Computed values

amorphous In-Ga mixed oxide with a molar In-to-Ga ratio of 1:1, In atom (bonded to 6 O at 2.09 to 2.33 Å), quenched sample no. 5, free of defects by r2SCAN meta-GGA (remark: such values missed their lab check, which had only other elements; a learned potential made the glass) -> ¹¹⁵In C_Q 177 MHz, EFG asymmetry parameter η 0.38
amorphous In-Ga-Zn oxide (In:Ga:Zn = 1:2:1), O atom (bonded to 2 In and 1 Ga; 3.21 Å from the defect) at an O vacancy with one H 3.9 Å away (charge -1; as H on metal; the missing O was bonded to 2 Ga and 1 Zn; the metals nearest to the vacant site are Ga at 1.3 Å, Ga at 2.1 Å, In at 2.1 Å, Ga at 3.3 Å and Ga at 3.4 Å) by r2SCAN meta-GGA (remark: such values missed their lab check; a learned potential made the glass; metals trap two of the electrons, and in HSE06 such forms are almost never as stable as charge +1) -> C_Q (e²qQ/h) of ¹⁷O 4.60 MHz, EFG asymmetry parameter η 0.44
reaction Al(CH3)* → Al* + CH3* on Al-terminated NiAl(100) by harmonic transition-state theory on RPBE//rev-vdW-DF2 (remark: only an estimate, as no saddle converged) -> log₁₀ of the forward rate constant kf (s⁻¹) at 200 °C 0.0, log₁₀ of the forward rate constant kf (s⁻¹) at 300 °C 2.0, log₁₀ of the forward rate constant kf (s⁻¹) at 400 °C 3.4, lg(k_rev/s⁻¹) at 300 °C, site-normalised, unit coverages 2.5
(0001) slab in vacuum with 6 cation layers cleaved from bulk wurtzite GaN (space group P6_3mc), (2×2) cell, F⁻(ads) on the + face, H⁺(ads) on the − face, 2 of each per 35 Å² by LDA on r2SCAN+rVV10 geometries (remark: not checked against measurements; unsure, as the film's gap is nearly or fully closed in r2SCAN+rVV10; includes the effect of the field from its faces' net charge) -> surface excess energy per unit area relative to the parent crystal and gaseous HF at 0 K, averaged over both sides 0.934 J/m2, energy relative to bulk wurtzite (P63mc) and isolated HF at 0 K 170.6 meV per cation, E_ads per charge pair put on the faces of the bare film by taking up HF (negative if favourable) -5.019 eV
zinc blende gallium arsenide, gallium-site antimony (Sb_Ga), lowest-energy structure taken separately for each charge by DD-r2SCAN -> V_rel (q = 0) 21.3 Å3, slope of the defect formation energy versus biaxial strain in the (001) plane (tensile positive) for charge state 0 -114 meV/%, strain derivative of the defect formation energy under uniaxial tension along [110], charge state 0 -56 meV/%
beta-gallium oxide, gallium-site germanium paired with gallium-site iron (Ge_Ga–Fe_Ga), charge +1, spin 5/2, on the Ga site with 4 O at a mean 1.84 Å and the Ga site with 6 O at a mean 2.00 Å, about C1 symmetry, nucleus: Ga with 4 O at 1.83 to 1.86 Å, 3.28 Å from the atom with the most spin by PBEsol on HSE06 geometries (remark: the isotropic part lacks core polarization) -> ⁶⁹Ga isotropic hyperfine coupling 9.23 MHz, Ga-69 dipolar hyperfine constant A_dip (A∥ = A_iso + 2A_dip) 0.99 MHz
bare InAs(110), band of the antisymmetric C-H stretch of CH3 bonded to N (2 modes per cell) at the reacting site after the step SiMe3(NMe2) → SiMe3* + NMe2*, 1.6 nm² cell by r2SCAN+rVV10 (remark: the product may have lower forms) -> ⟨d⟩ of the stretching bonds 1.096 Å, bond-projected interatomic force constant in Cartesian coordinates 28.6 eV/Å²
wurtzite Zn0.67Mg0.33O(0001) film sandwiched between Ni-terminated NiAl(001) electrodes under short-circuit conditions, thickness 8 cation layers, zigzag-chain ordering of the minority cation, NiAl in the CsCl structure strained to the film's in-plane lattice, single domain, abrupt interfaces by r2SCAN+rVV10 (remark: not checked against measurements) -> mid-film ε⊥ (vs. bulk clamped to the film's in-plane lattice) 0.1 %, bulk value of the average out-of-plane cation–anion polar shift 0.61 Å
OH-terminated α-cristobalite SiO2(101) bearing 4.9 single Si–OH groups per square nanometer, O atom (in C3H9O4Si; bonded to 2 O) of the adsorbed product of the step O-SiHMe(OEt)* + O3 → O-SiH(OEt)(OOOMe)* (earlier: SiHMe(OEt)2 binds at O-H and loses OEt as EtOH), adsorbed at a surface density of 0.61 × 10¹⁴ per cm² by r2SCAN ΔSCF on r2SCAN+rVV10 geometries (remark: not checked against measurements; the product may have lower forms) -> initial-state part of the O 1s shift (relative to O bonded to 2 O in gaseous O3) -4.56 eV
Bi_1 on clean TiC(100), prior to any reaction with the substrate by DFT (PBEsol) (remark: the same calculation in r2SCAN+rVV10 missed its lab check) -> atomic binding energy to the surface, referenced to the atom in vacuum (positive if bound) 2.65 eV
amorphous In-Ga-Zn oxide (In:Ga:Zn = 3:1:1), In atom (bonded to 5 O at 2.06 to 2.17 Å), defect-free, quenched sample 5 by HSE06 on r2SCAN geometries (remark: such values missed their lab check, which had only other elements; a learned potential made the glass; the sign means little, as η is near 1) -> ¹¹⁵In C_Q -193 MHz
the reactant complex of the gas-phase protolysis Rh(OH)Cl2 + H2O → Rh(OH)2Cl + HCl, singlet by PW6B95-D3(BJ)//ωB97X-D3(BJ) (remark: not checked against measurements; a ground state's spin is unsure) -> ΔH(298 K) relative to separated reactants -84.8 kJ/mol
aqueous complexation of [Cu(H2O)6]²⁺ by C10H8N2 yielding [Cu(C10H8N2)(H2O)4]²⁺ + 2 H2O, ligand, in any protonation state: 2,2′-bipyridine by ωB97M-V/SMD//B3LYP-D4 with 12 explicit outer waters (remark: this method missed its lab check; the method's mean absolute error on like measurements is 2.5 log units) -> log10 of the association constant at 25 °C 12.8, ΔG° of reaction at 25 °C -73.1 kJ/mol
Al7BN8 (Cm), interstitial tantalum atom (Ta_i), chemically ordered alloy by r2SCAN with HSE06 band edges (remark: a lower state may be missing; the guest may have taken a host atom's site; spin-orbit coupling matters here, and is left out; less sure for a partly filled d or f shell; an unsure finite-size correction; the host's gap may be too narrow) -> trap level Et − Ev (5+/3+) 0.76 eV, trap depth Ec − Et (5+/3+) 4.33 eV, trap level Et − Ev (3+/2+) 2.70 eV, trap depth Ec − Et (3+/2+) 2.39 eV
oxygen vacancy near the a-ZrO2/a-SiO2 interface, d = 4.7 Å from interface 2 into a-ZrO2, local coordination 2 × Zr by HSE06 hybrid DFT (remark: one site in one model; the glass itself may hold the carrier; includes a wider rearrangement of the stack; not converged with the cell's size; an unsure charge correction; a lower structure may be missing; this method missed its lab check) -> thermodynamic charge-state transition energy (+2/0) measured from the valence band top of amorphous ZrO2 4.42 eV, CTL (+2/0) depth below the a-ZrO2 CBM 0.64 eV, thermodynamic charge-state transition energy (+2/0) measured from the valence band top of amorphous SiO2 4.96 eV, CTL (+2/0) depth below the a-SiO2 CBM 2.51 eV
an extra W atom in amorphous HfO2, charge +3, Fermi level at mid-gap, mean over cells' lowest sites by r2SCAN meta-GGA (remark: not checked against measurements; a learned potential made the glass) -> formation energy in the W-rich limit (bulk W reference) 2.03 eV, incorporation energy relative to an isolated W atom -5.90 eV
α-Al2O3 (R-3c), Te on O's site, net spin 0 μB at charge +2 and 1 μB at charge +1 by HISS (remark: such barriers missed their lab check, and real ones can be far lower) -> classical activation energy for electron capture at charge +2, from the CC diagram 1.89 eV, ΔEb for e⁻ capture (Marcus), initial charge state +2 1.44 eV, hole capture barrier Eb (classical, CCD, initial charge state q = +1) 1.08 eV, ΔEb for h⁺ capture (Marcus), initial charge state +1 0.66 eV
*Ti(CH3)Cl2 → *Ti(CH3)Cl + *Cl on the Si/Ti-terminated Ti5Si3(0001) facet by rev-vdW-DF2 (remark: this method puts whole depositions too far uphill; the program warned about an electronic state) -> energy of reaction with all species adsorbed separately -0.55 eV
short-circuited ZrB2(0001)/Al0.75Y0.25N(0001)/ZrB2(0001) capacitor with a wurtzite film and B-terminated electrodes, thickness 8 cation layers, zigzag-chain ordering of the minority cation, ZrB2 in the AlB2 structure strained to the film's in-plane lattice, single domain, abrupt interfaces by PBEsol on r2SCAN+rVV10 geometries (remark: the same calculation in r2SCAN+rVV10 missed its lab check; the electrode is strained by up to 5.6%; includes any change in the interface's bonding) -> n-type SBH difference between polarization states (away from minus toward the electrode) -0.96 eV
the reaction Pt(cyclo[C(CH2)CHCHCHCH])* → Pt* + cyclo[C(CH2)CHCHCHCH]* on Pt(111) by rev-vdW-DF2 (remark: this method missed its lab check; an adsorbate's ring lies on the surface, and has nearly left its metal) -> ETS − EIS, with the adsorbed reactant as initial state 0.40 eV
bare (0001)-oriented Ru, band of the Si-H stretch of SiH bonded to three Ru (one mode per cell) at the reacting site before the step Cl* + SiH3* → SiH3Cl (earlier: SiH3Cl dissociates at its bond to Cl), in-plane cell area of 1.0 nm² by DFT (PBEsol) (remark: not checked against measurements) -> infrared intensity per cell for polarization perpendicular to the surface 22 km/mol
amorphous In-Ga-Zn oxide (In:Ga:Zn = 2:1:2), Ga atom (bonded to 4 O at 1.82 to 1.86 Å), defect-free, quenched sample 7 by HSE06 on r2SCAN geometries (remark: such values missed their lab check; a learned potential made the glass) -> C_Q(⁷¹Ga) -10.1 MHz
amorphous TiN with one Ti atom replaced by Pt, sample mean, one value per site by RPBE on r2SCAN geometries (remark: not checked against measurements; a learned potential made the glass; only 1 site gave a value; sites were chosen for an easy hop of the host's atom) -> vacancy binding energy, Eb, with a neighbouring Ti vacancy (positive if attractive) 0.06 eV, activation energy offset from titanium self-diffusion by vacancy hopping (migration energy difference minus vacancy binding energy) -0.31 eV
clean Si(001)-2×1, band of the bend of SiH bonded to Ge and two Si (2 modes per cell) at the reacting site after the step SiHCl3(g) → SiCl3* + H* (at the two atoms of one dimer (bare Si and bare Ge)), 2.4 nm² cell by DFT (PBEsol) (remark: not checked against measurements; the product may have lower forms) -> infrared intensity per cell for polarization perpendicular to the surface 1.4 km/mol
regular C-C bond with added NH near the interface of SiO2 on the polar faces of 4H-SiC (model 4), depth 1.1 Å in the 4H-SiC, SiO2 on Si-face (0001), interface 1 by HISS (remark: one site in one model; a lower structure may be missing; the defect moves or rebonds away from this site; not checked against measurements) -> energy released on binding a free NH radical (positive if bound), charge 0 throughout 3.35 eV, binding energy (positive if bound) relative to a free NH radical (Fermi level at mid-gap of 4H-SiC) 3.35 eV, binding energy (positive if bound) relative to a free NH radical (Fermi level at the CBM of 4H-SiC) 3.35 eV
Si at the coincidence interface of Mo(110) with two sheets of graphene, one solute atom per 1.12 nm², matched at 16:22 surface cells, rotated by 6.2°, graphene strained by -0.1% and -2.6% by RPBE+D4 (remark: not checked against measurements; an idealized interface, with no sites tried inside the graphene; its dispersion energy is unsure; its electronic state is unsure) -> minimum segregation energy over all sites, relative to a substitutional site in bulk Mo (negative if bound) -0.90 eV
Zn on Hf's site near the interface of amorphous HfO2 on amorphous In3GaZn2O8, 2.0 Å into the amorphous HfO2 from interface 1, at a site bonded to 8 O by HSE06 hybrid DFT (remark: one site in one model) -> spin-only total magnetic moment of the supercell, charge state 0 0.00 μ_B, length of the shortest bond formed by the Zn atom, with O, charge state 0 1.901 Å, IAO charge on the zinc atom (q = 0) 1.51 e
reaction ScCp2Cl(g) + 8/3 SiH3Cl(g) → ScSi(s) + 1/6 SiCl4(g) + 2 CpH(g) + 3/2 SiCl2(g) + 3 H2(g) by ωB97M(2) with measured sublimation enthalpies and rev-vdW-DF2's formation energy of the solid (remark: the same calculation in ωB97M-V missed its lab check) -> enthalpy change of the reaction at 298 K 3.99 eV
cubic yttrium oxide, yttrium monovacancy paired with yttrium-site zirconium (V_Y–Zr_Y), charge -1, spin 1/2, on the Y site with 6 O at a mean 2.28 Å and the Y site with 6 O at a mean 2.28 Å, about C1 symmetry, nucleus: Y with 6 O at 2.20 to 2.37 Å, 2.28 Å from the atom with the most spin by r2SCAN on HSE06 geometries (remark: this charge is never the stable one) -> spin-up minus spin-down electron count in the atom's Voronoi cell -0.011 electrons
initially clean m-ZrO2(001) after O → 2 Br exchange at 5.6 O/nm² (rearranged structure), surface area of 1.07 nm² per cell by r2SCAN+rVV10 (remark: a rebuilt layer, which a real surface needn't reach) -> mean Bader charge before the modification, lifted surface Zr bonded to 6 Br of the added atoms 2.61 e, post-modification mean Bader charge, lifted surface Zr bonded to 6 added Br 2.32 e, mean intact Zr–O back-bond length prior to modification for a raised surface Zr atom that binds 6 added Br 2.022 Å, mean intact Zr–O back-bond length after modification for a raised surface Zr atom bound to 6 added Br 2.057 Å
gaseous BBr3(SMe2), name: tribromo(dimethyl sulfide)boron by binary-encounter-Bethe (BEB) theory on G0W0 levels//ωB97X-D3(BJ) (remark: not checked against measurements) -> total ionization cross section at an incident electron energy of 10 eV 0.0862 Å², total ionization cross section at an incident electron energy of 12 eV 1.93 Å², total ionization cross section at an incident electron energy of 15 eV 5.57 Å², total ionization cross section at an incident electron energy of 20 eV 11.6 Å², total ionization cross section at an incident electron energy of 30 eV 19.4 Å², total ionization cross section at an incident electron energy of 50 eV 24.8 Å²
Hf interstitial in a-HfO2, charge q = +4, average of all cells by DD-PBE0 on r2SCAN geometries (remark: not checked against measurements; a learned potential made the glass; a lower path may be missing; the glass settles at the lowest site, which raises the barrier) -> diffusion barrier for 10 Å of travel starting at the global-minimum site 5.18 eV